{"formula": "O-covered Mo(110) (0.50 ML, threefold sites, 2×1)", "case": "P atom (in C4H10O3P; bonded to 3 O and C) of reacted BuPO3H2 (split into C4H10O3P (on Mo) and H (on O)), 0.55 nm⁻² coverage", "xc": "RPBE ΔSCF on r²SCAN+rVV10 geometries", "remark": "not checked against measurements; other products may be lower", "core-level P 2p3/2 binding-energy shift (relative to P bonded to 3 O and C in gaseous BuPO3H2, after adding the adsorbate-free surface's work function) [eV]": -0.68}
{"formula": "a-Al2O3 functionalized with OH at 7.2 groups/nm²", "case": "P atom (bonded to 3 O and C) of intact adsorbed BuPO3H2, 0.45 nm⁻² coverage", "xc": "PBEsol ΔSCF on r²SCAN+rVV10 geometries", "remark": "not checked against measurements; one small patch, and a learned potential made the glass; the surface is metastable, as it has a lower form", "core-level P 2p3/2 binding-energy shift (relative to P bonded to 3 O and C in gaseous BuPO3H2) [eV]": -0.14}
{"formula": "pristine tungsten (110) substrate", "case": "P atom (bonded to 4 W of the surface) of reacted PCl3 (split into P (on W) and 3 × Cl (on W)), 0.88 nm⁻² coverage", "xc": "PBEsol ΔSCF on r²SCAN+rVV10 geometries", "remark": "not checked against measurements; other products may be lower", "P 2p3/2 BE shift from P with 3 bonded Cl neighbors in PCl3 vapor (WF of the adsorbate-free surface added) [eV]": -6.43}
{"formula": "bare monoclinic HfO2(-111)", "case": "P atom (in Cl2P; bonded to 2 Cl, and to O of the surface) of reacted PCl3 (split into Cl2P (on Hf and O) and Cl (on Hf)), coverage 0.76 per nm²", "xc": "PBEsol ΔSCF on r²SCAN+rVV10 geometries", "remark": "not checked against measurements; other products may be lower", "P 2p3/2 binding energy shift relative to P bonded to 3 Cl in gas-phase PCl3 [eV]": -1.36}